Calculated properties

formula & symmetry & system & theory & remark & result \\
\hline
tetragonal PbTiO₃ & - & As incorporated on the O sublattice (1-fold site), 1/18 substitution & r²SCAN & doubtful & lattice constant a 3.829 Å; c-axis length 4.851 Å; relative change in mean atomic volume 7.393 % \\
K2B2Se7 & P-1 & neutral Se vacancy (site 3 of 4), 44-atom cell & HSE06 & - & calculated maximum bandgap in the neighbourhood of the Fermi energy 2.728 eV; calculated gap between the highest occupied and lowest unoccupied levels 2.728 eV \\
BaMgS2 & Pmmn & (010) surface, 12.5 Å film & r2SCAN+D4+SOC & doubtful: it includes the strain energy of another functional's geometry & γ_surf 0.62 J/m² \\
hexagonal Ca₃Pd₂Ga₃Ge & P-62m, #189 & - & r²SCAN & doubtful & electronic density of states near the Fermi level (within about 0.2 eV) 0.337 states/eV per atom \\
trigonal Hf₃Zr₂SSe₉ & P3m1, #156 & neutral Se monovacancy (site 8 of 9), supercell of 45 atoms & r2SCAN+D3(BJ) & - & average outward displacement of the defect's nearest neighbors 0.377 Å; largest displacement magnitude among host-lattice atoms 0.396 Å \\
Ba2MgAu & - & (110) film, about 8 Å thick (on the ordered crystal's own axes) & HSE03 & - & electronic density of states near the Fermi level (within about 0.2 eV) 1.016 states/eV per atom \\
triclinic Ir₄Pt₄CuNi₅ & P-1, #2 & - & PBEsol & - & E_f 0.02 eV/atom \\
trigonal Ga₁₂Al₉Ge₂P₁₉ & P3, #143 & two solute atoms far from each other & r²SCAN & doubtful & energy of the pair relative to the two isolated defects -0.127 eV \\